vdW-DF predicts that Mn substituting for Fe (13-fold site) in Fe2P in P4/nmm (12.5% Mn) has a DOS within ~0.4 eV of EF of 0.953 states/eV per atom, a spin polarisation near the Fermi level of -57.05 %, a total spin magnetic moment of the cell of 12.33 μ_B and a largest on-site spin moment of 2.604 μ_B. DFT-LDA predicts that the (10-10) surface plane of cesium magnesium chloride in P63/mmc (film thickness 12.5 Å) has an E_vac − E_VBM of 6.3 eV. DFT (PBE) predicts that the (110) surface plane of zinc-blende gallium arsenide in F-43m (film thickness 10.2 Å) has a theoretical energy gap of 0.9 eV. When bulk GaAs (cubic, F-43m) is measured, the band gap is 1.4 eV (298 K). DFT (PBE) predicts that the (110) surface plane of ThSi2-type barium digermanide (film thickness 8.4 Å) has a DOS within ~0.2 eV of EF of 0.397 states/eV per atom. DFT (PBE) predicts that TiPtGe2 in Pmc21 has a lattice parameter a of 3.456 Å, a b of 6.462 Å, a c lattice constant of 6.090 Å, a ρ of 9.478 g cm⁻³, a mean distance to the closest neighbouring atom of 2.573 Å and a minimum nearest-neighbour distance of 2.533 Å. DFT (PBEsol) gives Si substituting for Ge (next to 3 Pd and 6 Ti) in TiPdGe in P31m (1 in 9) a DOS within ~0.4 eV of EF of 0.657 states/eV per atom. DFT (PBEsol) gives a neutral Al-on-In antisite in InGa2AlO6 in R3 (40-atom cell) a mean radial shift ⟨Δr⟩ of the defect's first neighbours (negative if inward) of -0.167 Å and a maximum displacement of a host atom from its unrelaxed position of 0.219 Å. DFT-LDA predicts that the (110) surface plane of zinc-blende cadmium sulfide (film thickness 12.5 Å) has an E_vac − E_VBM of 6.2 eV. Experimentally, CdS (phase not stated) has an ionisation energy of 6.7 eV (single crystal, (110) face, 1x1 surface). DFT-LDA gives a neutral hydrogen interstitial in Mg2ZnO3 in P-3m1 (periodic cell with 48 atoms) a theoretical maximum gap around the Fermi energy of 2.348 eV and a theoretical HOMO-LUMO gap of 0.000 eV. PET-MAD-S 1.6+D3(BJ) (machine-learned potential) gives the (11-20) surface plane of CdHgSTe in P3m1 (film thickness 4.5 Å) a surface energy per unit area of 0.3 J/m2. HSE06 hybrid DFT predicts that a free-standing 2D crystal of copper indium telluride in P-4m2 (number of layers: 5) has an E_vac − E_VBM of 4.8 eV. DFT (PBEsol) gives lead chromate in Cmmm a formation energy of -1.3 eV atom⁻¹. Measurements on PbCrO4 (P21/c) find a formation enthalpy of -225.2 kcal/mol (single crystal, 298 K). PBE+D3 predicts that the (110) surface of CdO in F-43m (5.4 Å film) has an E_vac − E_VBM of 5.5 eV. DFT (PBEsol) gives substitutional titanium on the tungsten site in W2MoN3 in P-6m2 (1 in every 8 substituted) a DOS within ~0.4 eV of EF of 0.432 states/eV per atom. r2SCAN meta-GGA predicts that a neutral palladium monovacancy (site 1 of 2) in TiNi3-type ThPd3 (supercell of 32 atoms, under palladium-rich conditions) has an E_form of 1.9 eV. PW91 gives the (110) surface plane of zinc-blende gallium nitride in F-43m (film thickness 9.5 Å) an E_vac − E_VBM of 5.8 eV. In the lab, GaN (P63mc) shows an ionisation energy of 7.5 eV (p-type; sum of electron affinity and band gap). DFT (PBEsol) predicts that a neutral selenium monovacancy in silver tin diselenide in R-3m (28-atom supercell, referenced to the pure elements) (remark: doubtful: it includes the strain energy of another functional's geometry) has an E_form of 1.9 eV. PET-OMat-S (machine-learned potential) predicts that the (010) surface plane of CoMnP2 in Pmn21 (film thickness 15.3 Å) has a surface energy per unit area of 2.2 J/m2. DFT (PBE) gives a neutral Zr vacancy in HfZrO4 in P-4m2 (24-atom cell, from the pure elements) an E_form of 15.9 eV. DFT (PBEsol) gives the (110) surface plane of TaZrCN in P4/mmm (film thickness 9.0 Å) a vacuum work function of 3.0 eV. DFT (PBEsol) gives La3YO6 in P3m1 a formation energy of -3.5 eV atom⁻¹. PBE+D3 predicts that GaAlO3 in R3c has a formation energy of -2.5 eV atom⁻¹. DFT (PBE) predicts that AlTaO4 in Cmmm has a theoretical energy gap of 1.8 eV. PBEsol+D3 gives the (11-20) surface plane of CuPt-ordered In0.5Ga0.5As in R3m (film thickness 8.4 Å) an E_vac − E_VBM of 5.0 eV.